Computed values

According to r2SCAN, an extra Rb atom in hydrogenated amorphous silicon carbonitride (SiCN:H) with 39% H (charge +1, mean over cells' lowest sites) (remark: this method missed its lab check; the glass is a bond-switching model) has a nearest-neighbour distance from Rb of 2.71 Å. At the r2SCAN level, rubidium interstitial in amorphous Al2O3 (q = +1, ensemble mean over amorphous models, lowest-energy site in each) (remark: this method missed its lab check; a learned potential made the glass) shows a nearest-neighbour distance from Rb of 2.61 Å. At the r2SCAN level, rubidium interstitial in amorphous SiO2 (q = +1, ensemble mean over amorphous models, lowest-energy site in each) (remark: this method missed its lab check; a learned potential made the glass) shows a nearest-neighbour distance from Rb of 2.94 Å. According to r2SCAN, an extra Rb atom in organosilicate glass (SiCOH) with CH2 as a quarter of its bridges (charge +1, mean over cells' lowest sites) (remark: this method missed its lab check; the glass is a bond-switching model) has a nearest-neighbour distance from Rb of 2.85 Å.